Calculated properties

Sn4Cu2TiHf (space group P4mm) | r2SCAN | absolute value of the nuclear quadrupole coupling constant of titanium: 10.9 MHz | maximum titanium nuclear quadrupole resonance (NQR) frequency: 2.33 MHz | V_zz(Cu): 0.21 ×10²¹ V/m² | asymmetry parameter η of the Cu EFG tensor: 0.20 | absolute value of the nuclear quadrupole coupling constant of copper: 1.11 MHz | maximum copper nuclear quadrupole resonance (NQR) frequency: 0.557 MHz